Relaxed structures from a DFT study of the aqueous cleavage of the Si-O bond of Si(CH3)(OH)2-OSiH3 (a cluster model of a low-k organosilicate) by HF with H3PO4; 3 further explicit waters, its parts already together

They can include metastable forms and fragments. Learned potentials proposed many of the starting structures.

The reactants' complex (1 C, 1 F, 18 H, 10 O, 1 P and 2 Si atoms, singlet), relaxed in B3LYP-D4 in a continuum of water:
33
pbc="F F F"
C -3.111 -1.521 0.637
Si -1.839 -0.449 -0.147
O -1.477 0.874 0.771
O -0.449 -1.292 -0.467
O -2.344 0.157 -1.574
Si -1.977 0.566 -3.126
F 0.351 -3.161 1.153
O 1.656 -0.142 -1.418
P 2.735 0.38 -0.413
O 3.842 1.021 -1.347
O 2.09 1.52 0.449
O 3.377 -0.644 0.448
O 1.832 -1.761 2.333
O 0.081 2.82 -0.377
O 0.506 0.591 2.611
H -2.745 -1.904 1.603
H -4.034 -0.949 0.823
H -3.356 -2.38 -0.008
H -0.857 0.753 1.536
H -0.183 -2.048 0.123
H -1.151 1.799 -3.137
H -3.245 0.81 -3.848
H -1.225 -0.533 -3.777
H 2.473 -1.403 1.656
H 0.837 -0.601 -1.023
H 3.537 1.735 -1.936
H 1.318 2.074 0.031
H 1.302 -0.964 2.593
H 1.056 -2.522 1.725
H -0.025 2.841 -1.342
H -0.614 2.2 -0.046
H 1.16 1.056 2.047
H 0.48 1.078 3.449
